PBEsol gives the (11-20) surface of hexagonal delafossite copper scandium oxide (8.0 Å slab) an electron affinity (EA) of 2.14 eV.
r2SCAN+D3(BJ) predicts that the (11-20) surface of ilmenite cadmium metastannate [#148] (5.5 Å slab) has an electron affinity (EA) of 5.04 eV.
rev-vdW-DF2 gives a sheet of PbBr2 [Cmce] (4 layers) an electron affinity (EA) of 4.54 eV.
vdW-DF-cx predicts that an ultrathin sheet of 1T-hafnium disulphide [#164] (2 ML) has an electron affinity (EA) of 5.31 eV.
MS2 predicts that the (010) surface of scotlandite (lead(II) sulfite) (8.0 Å slab) has an electron affinity (EA) of 3.42 eV.
HSE06@PBE predicts that an ultrathin sheet of monoclinic ordered WS1.5Se0.5 [#8] (2 ML) (remark: doubtful) has an electron affinity (EA) of 4.00 eV.
PBEsol predicts that the (11-20) surface of trigonal Cd2 I1 P1 [#156] (6.5 Å slab) has an electron affinity (EA) of 3.86 eV.
BLYP predicts that the (11-20) surface of LaYO3 [P3m1] (9.5 Å film) has an electron affinity (EA) of 1.20 eV.
PBE+D4 gives the (11-20) surface of rhombohedral ordered In0.5Ga0.5P0.5As0.5 [#160] (10.3 Å slab) an electron affinity (EA) of 4.13 eV.
PBE gives the (11-20) surface of BaSrHgAs2 [P3m1] (9.2 Å film) an electron affinity (EA) of 2.98 eV.
PBE gives the (11-20) surface of trigonal ordered GaP0.5Sb0.5 [#156] (8.1 Å slab) an electron affinity (EA) of 3.68 eV.
PBE0@PBE predicts that a sheet of SnGeSeTe [Pmc21] (2 layers) (remark: doubtful) has an electron affinity (EA) of 3.12 eV.
r2SCAN predicts that a sheet of AlN has an electron affinity (EA) of 2.09 eV.
HSE06@PBE predicts that the (010) surface of Al2GaP2As [Imm2] (5.9 Å film) has an electron affinity (EA) of 4.78 eV.
PBEsol gives the (0001) surface of trigonal SnO2 (stannic oxide) [#152] (8.3 Å slab) an electron affinity (EA) of 5.63 eV. As measured, SnO2 (P42/mnm) has an electron affinity of 4.8 eV.
PBE gives a (010) film of InAlN2 (about 12 Å thick (on the ordered crystal's own axes), with Sc for the outermost In) an electron affinity (EA) of 2.32 eV.